DFT results

crystal	symmetry	method	remark	energy of formation [eV per atom]
LaZn3Al	I4mm	vdW-DF-cx	doubtful: it includes the strain energy of another functional's geometry	-0.35
Fe$_{5}$Al$_{8}$	I$\bar{4}$3m	MACE-MPA-0 (machine-learned potential)	-	-0.28
β-Mn-type Mo$_{3}$Al$_{2}$C	-	PET-OMat-S (machine-learned potential)	-	-0.19
Mo$_{4}$Se$_{6}$TeS	P1	r²SCAN+SOC	doubtful: it includes the strain energy of another functional's geometry	-0.61
Ti$_{2}$Nb$_{2}$C$_{3}$	C2/m	r²SCAN+SOC	doubtful: it includes the strain energy of another functional's geometry	-0.87
PrTeCl	P4/nmm	r2SCAN	-	-2.29
B3NPAs	Cm	r2SCAN	-	-0.15
Ca2PdAu	Fm-3m	HSE06	doubtful: it includes the strain energy of another functional's geometry	-0.74
LaPd$_{2}$Rh$_{2}$Hg	Imm2	BEEF-vdW	-	-0.42
SnGeSi$_{5}$C	I$\bar{4}$	r2SCAN	-	0.13
Fe2Co3Si3	Amm2	PET-OMat-S (machine-learned potential)	-	-0.43
MnCo$_{3}$Ga$_{2}$	Cmmm	PBEsol	-	-0.24